DFT results

With r2SCAN+rVV10, we obtain for w-GaN with Mg at 18.8% of the metal sites and charge-balancing vacancies at 6.25% of the N sites (stress-free, one quasi-random Ga39Mg9N45 cell) an effective coordination number of gallium of 3.8, a mean bond length around Ga of 1.937 Å, an effective coordination number of magnesium of 3.5, a mean bond length around Mg of 2.031 Å, an effective coordination number of nitrogen of 3.9 and a mean bond length around N of 1.951 Å.
Calculations on SiH2Cl2 adsorbed on Si-terminated CoSi2(111) with r2SCAN+rVV10//rev-vdW-DF2 (remark: the same calculation in rev-vdW-DF2 missed its lab check) yield an energy of adsorption (negative = exothermic) of -0.36 eV and an E_f [HCl(g)/SiH4(g)/H2(g) reference] of -2.03 eV.
With r2SCAN+rVV10//rev-vdW-DF2, we obtain for Mo(C6H6) adsorbed on Mo(321) (remark: the same calculation in rev-vdW-DF2 missed its lab check) a formation energy referenced to solid Mo and gas-phase CH4 and H2 of 4.87 eV.
Calculations on P bound to a monovacancy in copper (Fm-3m, #225) (P next to 12 Cu) with PBEsol on rescaled r2SCAN geometries (remark: not checked against measurements) yield an Eb of interstitial P to the vacancy (no ZPE, Eb > 0 for attraction) of 3.67 eV and a zero-point-corrected vacancy binding energy E_bind of interstitial P (ZPE from r2SCAN, positive when binding is favorable) of 3.70 eV.